First-principles data

When Rb3TaSeTe3 (Cm) (Cm order with 53% unlike pairs) is calculated with PET-OMat-S (machine-learned potential) (remark: doubtful: a label or description may not fit the structure that was computed), the ΔE vs. R3m order is -2.576 meV per atom.

We ran HSE06 on MnAuNiAl (Pmmm) (remark: not the ground state; doubtful: it relaxed to a cell whose proportions differ from the given one's by over 8%) and found that its volume is 14.6 Å^3/atom.

We ran HSE06 on Zr₂WAl₂ (P4/mbm, tetragonal) (remark: without LO-TO splitting) and found that its highest optical phonon frequency at Γ is 450 cm^-1.

When ordered Sc₀.₅In₀.₅N (R-3m, rhombohedral) (on the lattice of YScN2) is calculated with r²SCAN, the lowest q = 0 optical phonon frequency ν_opt (minus sign if imaginary) is 102.5 cm^-1.

When Co₂C (Pnnm, orthorhombic) (-0.8% uniaxial strain along [001]) is calculated with r²SCAN, the longest C bond length in the first coordination shell is 1.889 angstrom and the average strain perpendicular to the loading direction is 0.258 %.

When CsAgAu₂Se₂ (C2/m, monoclinic) is calculated with MS1, the hole eff. mass (directional harmonic avg.) is 0.531 m_e.

We ran PBEsol on SrCuSn₂Ge (I4mm, tetragonal) (remark: without LO-TO splitting) and found that its highest optical phonon frequency at Γ is 222 cm^-1.

When Sr₃Au₂Fe₂O₅Se₂ (I4/mmm, tetragonal) is calculated with PBEsol+U, the theoretical band gap is 0.00 eV.

We ran r²SCAN on IrB (Cmcm, orthorhombic) (-1.5% biaxial strain in the (010) plane) and found that its D(E) averaged from about 0.2 eV below to about 0.2 eV above EF is 0.129 states/eV per atom, its ΔE vs. the undeformed cell is 10.04 meV per atom and its average of the two in-plane principal stresses (tension taken as positive) is -9.584 GPa.

When Ge₃Si₄C₃ (Cm, monoclinic) (+1.5% biaxial strain in the (100) plane, other dimensions held) is calculated with r²SCAN, the mean nearest-neighbor separation is 2.028 angstrom, the shortest C–neighbor distance in the first coordination shell is 1.907 angstrom and the longest C bond length in the first coordination shell is 2.087 angstrom.

When Ag₆Cu (R-3, rhombohedral) is calculated with r2SCAN+rVV10, the ΔHf is 0.06 eV per atom.

When InSb (Cmcm, orthorhombic) (+4.5% shear strain between [010] and [100]) is calculated with HSE06, the theoretical band gap is 0.00 eV. Experiment gives unstrained InSb (sphalerite, F-43m) a band gap of 0.17 eV (300 K, direct).

When Ca₄RhAl₃ (Pmm2, orthorhombic) is calculated with PBEsol, the D(E) averaged from about 0.2 eV below to about 0.2 eV above EF is 0.593 states/eV per atom.

When SrZnYTaO6 (F-43m) is calculated with PBEsol, the volume is 12.4 Å^3/atom.

We ran HSE06 on NbNiNO (P4/nmm, tetragonal) and found that its lowest q = 0 optical phonon frequency ν_opt (minus sign if imaginary) is -301.9 cm^-1.

When ordered CuZn₀.₅Cd₀.₅GaS₃ (P1, triclinic) is calculated with r2SCAN+D3(BJ), the volume is 19.5 Å^3/atom.